Computed values

At the HSE06 level, the (100) face of InRhO3 (#62) (5.4 Å slab) shows an EA of 4.7 eV.

According to r2SCAN, the (110) face of HgZnTe2 (#122) (11.1 Å slab) has an EA of 3.9 eV.